First-principles data

* La2Pt8NiPd (space group P-6m2): SCAN+rVV10 density of electronic states g(E) within roughly 0.4 eV on either side of the Fermi level 0.690 states/eV per atom
* Ti5Pt3 (space group P4/mmm): r2SCAN meta-GGA density of electronic states g(E) within roughly 0.2 eV on either side of the Fermi level 0.903 states/eV per atom
* Cd2HgSSe2 (space group Cmc21): Stillinger-Weber (force field) mean atomic volume 27 A^3/atom
* Na2VS2F (space group C2/m), 8 GPa: HSE06 hybrid DFT (remark: doubtful: it relaxed to a cell whose proportions differ from the given one's by over 8%) calculated VBM–CBM gap 1.5 eV
* CoSnCl6 (space group R-3): HSE06 hybrid DFT maximum spin magnetic moment on a single atom 2.687 μ_B
* UCuSb2 (space group P4/nmm): HSE06 hybrid DFT calculated VBM–CBM gap 0.0 eV
* Hf2PdZn (space group Fm-3m): PET-MAD-S 1.6 (machine-learned potential) ΔHf -0.3 eV/atom
* YFeO3 (space group P4mm): MACE-MPA-0 (machine-learned potential) (remark: not the ground state) softest optical mode frequency at q = 0 (negative if unstable) -79.85 cm⁻¹